First-principles data

Sc4YLa3O12 (Pm), at a temperature of 300 K
functional: DFT-r2SCAN
cubic forces at classical thermal displacements percent of harmonic: 13
four phonon percent of heat carrying phonons scattering: 8
tunnelling percent of conductivity: 13

L21 SnZrRu2, at a temperature of 300 K
functional: DFT-r2SCAN
frequency below which heat is carried (50%): 122 cm-1
frequency below which heat is carried (90%): 190 cm-1

Al(SeO4)F (C2/c), at 600 K
functional: DFT-r2SCAN
cubic forces at classical thermal displacements percent of harmonic: 20
four phonon percent of heat carrying phonons scattering: 25
tunnelling percent of conductivity: 22

demicheleite-(Br) (BiSBr)
functional: r2SCAN and r2SCAN+rVV10
highest polar longitudinal frequency: 304 cm-1

CuP3O9 (Cc)
functional: r2SCAN and HSE06
remark: signs depend on the cell's orientation
piezoelectric stress coefficient (e11): 0.15 C/m²
piezoelectric stress coefficient (e12): -0.06 C/m²
piezoelectric stress coefficient (e13): 0.04 C/m²
piezoelectric stress coefficient (e15): -0.02 C/m²
piezoelectric stress coefficient (e24): -0.08 C/m²
piezoelectric stress coefficient (e26): 0.05 C/m²

DyBi2O4Cl (P4/mmm)
functional: r2SCAN + spin-orbit coupling
undoped Seebeck coefficient (900 K): -616 μV/K

TeO2 (Fdd2)
functional: DFT-r2SCAN
vibrational free energy (50 K): 62 meV/atom
vibrational free energy (100 K): 59 meV/atom
vibrational free energy (200 K): 46 meV/atom
vibrational free energy (298 K): 26 meV/atom
vibrational free energy (600 K): -73 meV/atom
vibrational free energy (1000 K): -260 meV/atom

WYN3 (C2/c), n-type carriers
functional: HSE06 + spin-orbit coupling
highest power factor over relaxation time (300 K): 15 ×10¹⁰ W/(m K² s)
highest power factor over relaxation time (600 K): 22 ×10¹⁰ W/(m K² s)
highest power factor over relaxation time (900 K): 26 ×10¹⁰ W/(m K² s)

GaSc3C (Pm-3m)
functional: DFT-r2SCAN
mean on site force constant (Sc): 146 N/m
mean on site force constant (Ga): 64 N/m
mean on site force constant (C): 200 N/m

BiCrSnO6 (P42nm)
functional: r2SCAN+U
net moment: 0.00 μB/atom

LaSi3N5 (P212121)
functional: DFT-r2SCAN
remark: signs depend on the cell's orientation
piezoelectric strain coefficient (d14): 4.8 pC/N
piezoelectric strain coefficient (d25): 3.7 pC/N
piezoelectric strain coefficient (d36): 2.2 pC/N

Hf7CeO16 (P-1), n-type carriers
functional: DFT-HSE06
remark: The electrons are so heavy that they may hop rather than move in bands, which the calculation assumes
Seebeck coefficient at 300 K (doping 1e+18 per cm³): -754 μV/K
Seebeck coefficient at 300 K (doping 1e+19 per cm³): -556 μV/K
Seebeck coefficient at 300 K (doping 1e+20 per cm³): -357 μV/K
Seebeck coefficient at 300 K (doping 1e+21 per cm³): -155 μV/K

CrBa3S5 (P63/mcm)
functional: r2SCAN+rVV10
energy of formation: -1.90 eV/atom

PrSbO4 (P21/c)
functional: DFT-r2SCAN
vibrational free energy (50 K): 66 meV/atom
vibrational free energy (100 K): 64 meV/atom
vibrational free energy (200 K): 55 meV/atom
vibrational free energy (298 K): 38 meV/atom
vibrational free energy (600 K): -50 meV/atom
vibrational free energy (1000 K): -221 meV/atom

ZrGeO4 (I41/amd)
functional: DFT-r2SCAN
electronic permittivity: 4.16
ionic permittivity: 10.4
refractive index: 2.04
birefringence: 0.091
reflectance below the gap: 0.117
electronic polarisability: 8.66 Å³ per formula unit

Pd2YSi2 (I4/mmm)
functional: DFT-r2SCAN
mean linear thermal expansion (100 K): 6.6 ppm/K
mean linear thermal expansion (200 K): 9.6 ppm/K
mean linear thermal expansion (300 K): 10.6 ppm/K
mean linear thermal expansion (400 K): 11.0 ppm/K
mean linear thermal expansion (500 K): 11.2 ppm/K
mean linear thermal expansion (700 K): 11.4 ppm/K